Within HISS, C on Si's site next to a vacancy of Si in 4H-SiC [P63mc] (on the hexagonal site of Si and the quasi-cubic site of Si, net spin 3 μB at charge -1 and 2 μB at charge -2) (remark: the spin is unsure; such values missed their lab check) is found to have an E_em^vert (e⁻ capture, initial q = -1) of 0.54 eV, an optical ionization energy (vertical) for electron detrapping from charge -2 of 1.33 eV, a vertical emission energy for radiative hole capture at charge state -2 of 2.35 eV and a vertical absorption energy for exciting a valence band electron to the defect at charge -1 of 3.14 eV.

Within HISS, a Pd_Ga center in β-Ga2O3 (Ga site type: 6 × O at mean 2.00 Å, spin polarization 0 μB at q = +1 and 1 μB at q = 0) (remark: such values missed their lab check) is found to have an E_em^vert (e⁻ capture, initial q = +1) of 1.24 eV and an optical ionization energy (vertical) for electron detrapping from charge 0 of 3.96 eV.

Hf_In–V_Ga in Ga1 In1 O4 Zn1 [#10] (ordered cation arrangement, at the In site with 6 O nearest neighbours, mean distance 2.19 Å, net magnetization 1 μB in charge state +1 and 2 μB in charge state 0, metastable structure in charge state +1) was studied in HSE06 (remark: may be a broken-symmetry spin state; one charge is never the lowest (negative U); such energies were too low in their lab check), where its E_em^vert (e⁻ capture, initial q = +1) equals 1.54 eV and its vertical absorption energy for exciting a valence band electron to the defect at charge +1 equals 1.48 eV.

Within r2SCAN, an Au_Zr center in monoclinic ZrO2 (total magnetic moment 0 μB for q = -1 and 1 μB for q = -2) (remark: such energies were too low in their lab check) is found to have an E_em^vert (e⁻ capture, initial q = -1) of 0.35 eV and an optical ionization energy (vertical) for electron detrapping from charge -2 of 2.66 eV.

Within HISS, Au_Si–Ge_Si in diamond cubic Si (total spin moment of 3 μB in the 0 charge state and 2 μB in the -1 charge state, with a metastable structure in the -1 charge state) (remark: the spin is unsure; the pair isn't bound at some charges; such values missed their lab check) is found to have an E_em^vert (e⁻ capture, initial q = 0) of 0.31 eV, an optical ionization energy (vertical) for electron detrapping from charge -1 of 0.65 eV, a vertical emission energy for radiative hole capture at charge state -1 of 0.77 eV and a vertical absorption energy for exciting a valence band electron to the defect at charge 0 of 1.11 eV.

Within HISS, Mg on In's site next to a vacancy of In in bixbyite In2O3 [Ia-3] (on the In site with 6 O neighbours at a mean 2.18 Å and the In site with 6 O neighbours at a mean 2.19 Å, net spin 3 μB at charge +1 and 2 μB at charge 0) (remark: the same atoms are lower as another defect; such values missed their lab check) is found to have an E_em^vert (e⁻ capture, initial q = +1) of 1.05 eV and an optical ionization energy (vertical) for electron detrapping from charge 0 of 3.48 eV.

A Fe_Hf center in zircon-type HfSiO4 (total magnetic moment 6 μB for q = 0 and 5 μB for q = -1) was studied in DD-r2SCAN (remark: the spin is unsure; such values missed their lab check), where its E_em^vert (e⁻ capture, initial q = 0) equals 5.65 eV and its vertical absorption energy for exciting a valence band electron to the defect at charge 0 equals 2.94 eV.

An Au_Hf center in Hf1 O4 Zr1 [#7] (total magnetic moment 1 μB for q = -2 and 0 μB for q = -3) was studied in DD-r2SCAN (remark: it has rearranged away from the named sites; the host also self-traps holes; such values missed their lab check), where its vertical emission energy for radiative hole capture at charge state -3 equals 1.95 eV and its vertical absorption energy for exciting a valence band electron to the defect at charge -2 equals 5.18 eV.

Within HSE06, an Os_Al center in wurtzite AlN (total magnetic moment 1 μB for q = 0 and 2 μB for q = -1) (remark: such energies were too low in their lab check) is found to have an E_em^vert (e⁻ capture, initial q = 0) of 1.05 eV, an optical ionization energy (vertical) for electron detrapping from charge -1 of 2.46 eV, a vertical emission energy for radiative hole capture at charge state -1 of 3.13 eV and a vertical absorption energy for exciting a valence band electron to the defect at charge 0 of 4.54 eV.

Within HSE06, N_O–N_O in m-HfO2 (on O bonded to 3 Hf at 2.08 Å on average and O bonded to 3 Hf at 2.08 Å on average, magnetization 1 μB per cell at charge +3 and 2 μB per cell at charge +2, not the lowest-energy form at charge +2) (remark: it has rearranged away from the named sites; such energies were too low in their lab check) is found to have an E_em^vert (e⁻ capture, initial q = +3) of 1.96 eV and an optical ionization energy (vertical) for electron detrapping from charge +2 of 4.87 eV.

Within HSE06, a Ni_B center in c-BN (total magnetic moment 2 μB for q = -1 and 1 μB for q = -2) (remark: such energies were too low in their lab check) is found to have an E_em^vert (e⁻ capture, initial q = -1) of 0.24 eV, an optical ionization energy (vertical) for electron detrapping from charge -2 of 1.12 eV, a vertical emission energy for radiative hole capture at charge state -2 of 4.66 eV and a vertical absorption energy for exciting a valence band electron to the defect at charge -1 of 5.55 eV.

Within DD-r2SCAN, S_C–V_C in diamond (C) (total magnetic moment 1 μB for q = -1 and 0 μB for q = -2) (remark: such values missed their lab check) is found to have an E_em^vert (e⁻ capture, initial q = -1) of 0.65 eV, an optical ionization energy (vertical) for electron detrapping from charge -2 of 1.02 eV, a vertical emission energy for radiative hole capture at charge state -2 of 4.57 eV and a vertical absorption energy for exciting a valence band electron to the defect at charge -1 of 4.94 eV.

Within DD-r2SCAN, Ti_Si–V_N in β-Si3N4 (N site type: 3 × Si at mean 1.73 Å, spin polarization 1 μB at q = 0 and 0 μB at q = -1) (remark: such values missed their lab check) is found to have an E_em^vert (e⁻ capture, initial q = 0) of 2.55 eV, an optical ionization energy (vertical) for electron detrapping from charge -1 of 4.42 eV, a vertical emission energy for radiative hole capture at charge state -1 of 2.53 eV and a vertical absorption energy for exciting a valence band electron to the defect at charge 0 of 4.40 eV.

Within DD-r2SCAN, Pt on Al's site in α-Al2O3 [R-3c] (net spin 1 μB at charge -2 and 0 μB at charge -3) (remark: one charge is never the lowest (negative U); such values missed their lab check) is found to have an E_em^vert (e⁻ capture, initial q = -2) of 1.05 eV, an optical ionization energy (vertical) for electron detrapping from charge -3 of 4.50 eV, a vertical emission energy for radiative hole capture at charge state -3 of 5.65 eV and a vertical absorption energy for exciting a valence band electron to the defect at charge -2 of 9.10 eV.

A Ni_La center in A-La2O3 (total spin moment of 2 μB in the -1 charge state and 1 μB in the -2 charge state, with a metastable structure in the -1 charge state) was studied in DD-r2SCAN (remark: it has rearranged away from the named sites; such values missed their lab check), where its E_em^vert (e⁻ capture, initial q = -1) equals 0.73 eV and its optical ionization energy (vertical) for electron detrapping from charge -2 equals 3.21 eV.

Fe_Ga–H_i in wurtzite GaN [#186] (total spin moment of 5 μB in the +1 charge state and 4 μB in the 0 charge state, with a metastable structure in the +1 charge state) was studied in HISS (remark: such values missed their lab check), where its E_em^vert (e⁻ capture, initial q = +1) equals 1.59 eV, its optical ionization energy (vertical) for electron detrapping from charge 0 equals 3.64 eV, its vertical emission energy for radiative hole capture at charge state 0 equals 0.42 eV and its vertical absorption energy for exciting a valence band electron to the defect at charge +1 equals 2.47 eV.

Mg_Ga–H_i in ZB GaAs (total spin moment of 1 μB in the -1 charge state and 0 μB in the -2 charge state, with a metastable structure in the -1 charge state) was studied in HISS (remark: one charge is never the lowest (negative U); the pair isn't bound at some charges; such values missed their lab check), where its E_em^vert (e⁻ capture, initial q = -1) equals 0.90 eV and its vertical absorption energy for exciting a valence band electron to the defect at charge -1 equals 0.82 eV.